First-principles data

A-type lanthanum(III) oxide, pair made of a Si atom occupying a La lattice site and a H interstitial defect, charge +2, atom: Si with 4 O at 1.65 to 1.67 Å, part of the defect | HSE06 ΔSCF on r2SCAN geometries (remark: such values missed their lab check; the frozen core may make Si's shifts 10 to 20% too large) | Si 2p core-level shift with respect to Si_La in the +1 charge state: 0.11 eV
SiO2 on Si0.75Ge0.25(001) strained to Si, Si atom (bonded to 4 Si at 2.34 to 2.63 Å; 2.1 Å from the defect's centre; 3.5 Å into the Si0.75Ge0.25 from the interface) at a Ge vacancy (charge 0; 2.1 Å into the Si0.75Ge0.25 from the interface) in a stack | PBEsol ΔSCF on HSE06 geometries (remark: atoms' shifts narrowly missed their lab check; one small model of the interface; the alloy is an ordered stand-in; the frozen core made Si's shifts 12% too large in test molecules) | Si 2p binding energy shift with respect to the same atom without the defect: -0.40 eV | Si 2p core-level shift in the initial-state approximation, with respect to the same atom in the absence of the defect: -0.33 eV | final-state component of the Si 2p CLS vs. the same atom in the defect-free cell: -0.07 eV
HfO2/SiO2 on Si0.75Ge0.25(001) pseudomorphically strained to Si, Si atom (bonded to 1 F at 1.68 Å, 1 O at 1.69 Å, 2 Si at 2.47 to 2.61 Å and 1 Ge at 2.47 Å; bonded to the added F; 0.1 Å into the amorphous SiO2 from the Si0.75Ge0.25/SiO2 interface at the channel's upper face) at an O vacancy with added F (charge -1; 0.6 Å into the amorphous SiO2 from the Si0.75Ge0.25/SiO2 interface at the channel's upper face) in a stack | r2SCAN ΔSCF on HSE06 geometries (remark: atoms' shifts narrowly missed their lab check; one small model of the interface; the alloy is an ordered stand-in; the frozen core made Si's shifts 12% too large in test molecules; includes this model's interface dipole) | Si 2p core-level shift relative to the mean binding energy inside defect-free Si0.75Ge0.25: 1.35 eV
(001) silicon with a nitrided SiO2 dielectric, Si atom (bonded to 3 O at 1.61 to 1.62 Å and 1 Cl at 2.00 Å; bonded to the added Cl; 5.6 Å into the amorphous SiO2 from the other interface) at a Si dangling bond (backed by three O) with added Cl (charge 0; 5.7 Å into the amorphous SiO2 from the interface) in a stack | PBEsol ΔSCF on HSE06 geometries (remark: atoms' shifts narrowly missed their lab check; one small model of the interface; the frozen core made Si's shifts 12% too large in test molecules) | Si 2p binding energy shift with respect to the same atom without the defect: 0.69 eV | Si 2p core-level shift in the initial-state approximation, with respect to the same atom in the absence of the defect: 0.83 eV | final-state component of the Si 2p CLS vs. the same atom in the defect-free cell: -0.14 eV